Compound	Symmetry	Case	Theory	Remark	Result
orthorhombic cesium lanthanum zinc telluride CsLaZnTe3	No. 63	hydrogen in an interstitial position	the study of a defect (r2SCAN+rVV10, against HSE06's band edges)	-	defect formation energy E_f (EF at midgap, most favorable chemical potentials) 1.64 eV; formation energy of interstitial H⁺ with the Fermi level at the valence band maximum 0.91 eV
threefold F beside Y in HfO2, 2 nm on 1.17 nm of SiO2	-	-	PBEsol	-	EOT 1.62 nm
trigonal Sr3P6O6N8	No. 147	-	r2SCAN	-	density ρ 3.90 g/cm3; energy relative to competing phases -30 meV per atom; cohesion energy 5.31 eV/atom
trigonal GeSi3O8	No. 154	-	HSE06	-	calculated minimum direct band gap 7.03 eV
MgHgGeS4	I-4	-	r2SCAN+rVV10	-	density ρ 4.42 g/cm3; cohesion energy 3.40 eV/atom
trigonal palladium hafnium sulfide PdHf2S6	No. 164	species: S, start: crystal	r2SCAN+rVV10	the crystal is unstable	decomposition energy for release of solid S -0.27 eV per S atom
Si:Ga (N_Ga = 10^19.55 cm⁻³, T_growth = 400 °C)	-	-	VASP (PBEsol with hybrid band edges)	in holes, at the solubility limit	log10 of the maximum achievable doping in cm⁻³ 17.40
trigonal Rb-Ba-Sr-Pt compound RbBaSrPt	No. 156	-	r2SCAN+rVV10	-	cell volume per atom 50.7 Å3/atom
hexagonal Zr-Os-Ir compound Zr2OsIr3	No. 190	-	a learned potential, on a structure that the potential relaxed and DFT didn't	-	MLIP-relaxed volume (no DFT relaxation) 16.48 Å3/atom; E_f (MLIP energy and geometry, not DFT-relaxed) -0.672 eV/atom; MLIP energy above competing phases (MLIP-relaxed structure, no DFT relaxation) 46 meV per atom
Cs2S2	Immm	-	r2SCAN	-	formation energy from the elements -1.13 eV/atom
8 nm Al1Ga18In17N36 film with Ba–O defect complexes	-	-	HSE06 with charge correction, with the valence edge from PBE+U shifted to HSE06	-	defect level above the VBM 0.6762 eV
cubic barium stannate	No. 221	-	r2SCAN	-	total magnetic moment per atom 0.00 Bohr magnetons per atom